DFT results

Crystal & Symmetry & System & Functional & IP [eV] \\
\hline
orthorhombic strontium digermanide & - & (101) surface plane, SrGe$_{2}$-terminated, with Ge beneath, from the bulk band edges & hybrid DFT (HSE06) & 4.08 \\
HgCdS2 & Pmn21 & (010) surface, ending in half a plane of HgS over HgS, from the bulk band edges & hybrid DFT (HSE06) & 6.31 \\
Na$_{2}$O$_{2}$·8H$_{2}$O & C2/c & (100) surface plane, H-terminated, with O beneath, from the bulk band edges & r2SCAN+rVV10 & 4.68 \\
BeCdGe2As4 & I-4 & (100) surface, ending in half a plane of As over As, from the bulk band edges & DFT (r2SCAN) & 4.92 \\
Cu$_{2}$GaAlTe$_{4}$ & I$\bar{4}$2m & (101) surface plane, terminated by a half-occupied layer of Ga, with Te beneath, from the bulk band edges & r2SCAN+rVV10 & 5.14 \\
clinoenstatite (magnesium metasilicate) & - & (010) surface plane, terminated by a half-occupied layer of O, with MgO beneath, from the bulk band edges & DFT (r2SCAN) & 7.67 \\
double perovskite Ba$_{2}$CaTeO$_{6}$ & - & (110) surface plane, terminated by 2 O, with Ba$_{2}$CaTeO$_{2}$ beneath, from the bulk band edges & hybrid DFT (HSE06) & 6.77 \\
Ba2CaV2O8 & R-3m & (01-12) surface, ending in O over Ba, from the bulk band edges & DFT (r2SCAN) & 6.66 \\
Ag$_{2}$PtF$_{6}$ & R$\bar{3}$ & (0001) surface plane, terminated by 3 F, with Ag beneath, from the bulk band edges & hybrid DFT (HSE06) & 8.75 \\
Ge$_{3}$As$_{2}$Se$_{6}$ & R$\bar{3}$m & (0001) surface plane, Se-terminated, with As beneath, from the bulk band edges & r2SCAN+rVV10 & 4.84 \\
AgAlTe2 & I-42d & (110) surface, ending in Te over AgAl, from the bulk band edges & r2SCAN+rVV10 & 5.38 \\
Sr$_{6}$Y$_{2}$Al$_{4}$O$_{15}$ & C2 & (001) surface plane, SrO-terminated, with Sr beneath, from the bulk band edges & DFT (r2SCAN) & 4.38 \\